scission of a ring bond in cyclo[CCCHCHCHCH]*, yielding CCHCHCHCHC*, on Ru(10-15) | RPBE//rev-vdW-DF2 (remark: not checked against measurements) | ΔrE for separately adsorbed species -0.60 eV
AlH3Cl(ads) → AlH2Cl(ads) + H(ads) on the Cu(111) surface | rev-vdW-DF2 (remark: this method puts whole depositions too far uphill) | ΔrE for separately adsorbed species -0.07 eV
the reaction CHC* → C2* + H* on Mo(110) | rev-vdW-DF2 (remark: not checked against measurements) | ΔrE for separately adsorbed species -0.15 eV
step in which adsorbed Ir(CH2CHCH2)(CO)3 and adsorbed H react to give adsorbed Ir(CO)3 and adsorbed CH3CHCH2 on Al/Ir-terminated IrAl(110) | rev-vdW-DF2 (remark: this method puts whole depositions too far uphill) | ΔrE for separately adsorbed species -0.20 eV
SiOCN glass (H atomic fraction 11%, model stoichiometry Si40O40N18C10H14), reaction Si-C + NH3 → Si-NH2 + H-C of one molecule with one Si-C bond, a single typical 1.84 Å bond between the attacked Si (bound to 1 O, 3 C) and the leaving C (bound to 2 H, 2 Si, angles to the bond 105°, 109°, 114°) | r2SCAN+rVV10 (remark: this method missed its lab check on reaction energies; the glass is a bond-switching model) | E(product) − E(empty glass) − E(free molecule) 0.45 eV
O-terminated TiN(111) with 1 ML O on the sites of the next N layer and H on 1/3 of the O atoms, reaction O-H* + WF6 → O-WF5* + HF, 0.93 nm² supercell | rev-vdW-DF2//r2SCAN+rVV10 (remark: not checked against measurements) | ΔE_rxn (separated reactants → adsorbed products) -0.23 eV | ΔE, separated reactants → separated products 0.01 eV | energy cost of desorbing the volatile by-product 0.24 eV
a-HfO2 surface, no adsorbates, ligand transfer O* + NbCl5 → O-NbCl4* + Cl*, which hands Cl to a top Hf atom (originally bonded to 5 O), 1.19 nm² surface cell | ωB97M-V//r2SCAN+rVV10 (remark: not checked against measurements; one patch of a glass that a learned potential made; the ligand ends on another atom) | lowest reaction energy found among the sites, separated reactants to product -4.14 eV
loss of one H atom from adsorbed HCHO to the surface, forming HCO* and H*, on Si-terminated NbSi2(10-12) | RPBE//rev-vdW-DF2 (remark: not checked against measurements; the surface itself rearranges) | ΔrE for separately adsorbed species 0.33 eV
bare W(110), reaction HfI4 → HfI4* (between the inhibitors) at a full inhibitor layer of (dimethylamino)trimethylsilane (bound by SiMe3(NMe2) → SiC5H14N* + ½ H2; 2.0 per nm²), 1.48 nm² cell | rev-vdW-DF2//r2SCAN+rVV10 (remark: not checked against measurements; other bonds change too; the inhibitors move aside, over an unknown barrier) | ΔE_rxn (separated reactants → adsorbed products) -2.44 eV
the reaction CCCC* → CCC* + C* on Rh(211) | RPBE//rev-vdW-DF2 (remark: not checked against measurements) | ΔrE for separately adsorbed species -0.33 eV
low-k organosilicate glass (SiCOH) with a 1:1 CH3:Si ratio (Si22C22O33H66 supercell), reaction Si-CH3 + HF → Si-F + CH4 of one molecule with one Si-CH3 bond, a single typical 1.84 Å bond between the attacked Si (bound to 3 O, 1 C) and the leaving C (bound to 3 H, 1 Si, angles to the bond 110°, 111°, 112°) | r2SCAN+rVV10 (remark: this method missed its lab check on reaction energies; the glass is a bond-switching model) | reaction energy (relative to the gas-phase molecule and pristine glass, by-product in the gas phase, negative if exothermic) -1.62 eV
the reaction Ti(N(CH3)2)Cl2* → Ti(N(CH3)2)Cl* + Cl* on Al-terminated Al3Ti(110) | RPBE//rev-vdW-DF2 (remark: this method puts whole depositions too far uphill; the program warned about an electronic state) | ΔrE for separately adsorbed species 0.24 eV
NH2/NH-terminated amorphous Si3N4 (4.3 NH2/nm², 4.3 NH/nm²), reaction NH2* + Hthd → thd* + NH3 (Hthd = 2,2,6,6-tetramethyl-3,5-heptanedione (enol)), 2.33 nm² supercell | optB88-vdW//r2SCAN+rVV10 (remark: not checked against measurements; its edge-sharing tetrahedra may be unusually reactive; one patch of a glass that a learned potential made; the slab has a lower form) | ΔE, separated reactants → separated products -0.61 eV
methyl-terminated amorphous SiO2 with residual OH (2.8 Si-CH3 and 1.4 OH per nm²), a model of SiOCH, reaction C4H10O3P* + H2O → BuPO3H2 + OH* at a full inhibitor layer of butylphosphonic acid (bound by BuPO3H2 + OH* → PC4H10O3* + H2O; 0.7 per nm²), 1.45 nm² supercell | ωB97M-V//r2SCAN+rVV10 (remark: r2SCAN+rVV10 missed its lab check on layers' densities and losses; one patch of a glass that a learned potential made; the slab may have a lower form) | ΔE, separated reactants → separated products 0.69 eV
surface reaction Al(C2H5)3* + TiI4* → Al(C2H5)3I* + TiI3* on the Al-terminated γ-TiAl(110) surface | optB88-vdW//rev-vdW-DF2 (remark: this method puts whole depositions too far uphill; an adsorbed state has a lower form, perhaps behind a barrier) | ΔrE for separately adsorbed species -1.27 eV
the reaction SiHF* → SiF* + H* on Si-terminated tetragonal WSi2(112) | r2SCAN+rVV10//rev-vdW-DF2 (remark: not checked against measurements; the surface itself rearranges) | ΔrE for separately adsorbed species -0.20 eV
protonation of adsorbed acac by NH3* to form Hacac* and NH2* on Ir(111), Hacac: acetylacetone (enol), acac: acetylacetonate | RPBE//rev-vdW-DF2 (remark: not checked against measurements) | ΔrE for separately adsorbed species 0.58 eV
SiI2N(C(CH3)(NCH3))(CH3)* → Me-amd* + SiI2* on Si-terminated IrSi(011) (b < a < c), Me-amd: N,N'-dimethylacetamidinate | RPBE//rev-vdW-DF2 (remark: not checked against measurements) | ΔrE for separately adsorbed species -0.73 eV
otherwise H-terminated 4H-SiC(11-20), reaction BH2* → BH* + H* (decomposition of an adsorbed fragment; the group's H moves to a surface C atom that is bonded to its site) at two bonded surface atoms (Si-BH2 and bare C), 1.07 nm² surface cell | HSE06-D3(BJ)//r2SCAN+rVV10 (remark: not checked against measurements; other bonds change too; the initial surface has a lower form; the surface rearranged as it relaxed) | energy change of the reaction -0.10 eV
the reaction Ta(NH3)I2* → Ta(NH3)I* + I* on N-terminated ε-TaN(10-11) | optB88-vdW//rev-vdW-DF2 (remark: this method puts whole depositions too far uphill) | ΔrE for separately adsorbed species -0.16 eV
the reaction SiHBr* → SiH* + Br* on Si-terminated TaSi2(10-12) | r2SCAN+rVV10//rev-vdW-DF2 (remark: not checked against measurements; the surface itself rearranges) | ΔrE for separately adsorbed species -0.49 eV
CH2OH(ads) → HCHO(ads) + H(ads) on the Ni(111) surface | optB88-vdW//rev-vdW-DF2 (remark: not checked against measurements) | ΔrE for separately adsorbed species -0.44 eV
decomposition of *H2 to 2 *H over tetragonal MoSi2(112) with silicon termination | rev-vdW-DF2 (remark: not checked against measurements) | ΔrE for separately adsorbed species -0.98 eV
formation of F* and Si* from SiF* on Si-terminated TiSi2(111) (Strukturbericht C54) | r2SCAN+rVV10//rev-vdW-DF2 (remark: not checked against measurements; the surface itself rearranges) | ΔrE for separately adsorbed species 0.09 eV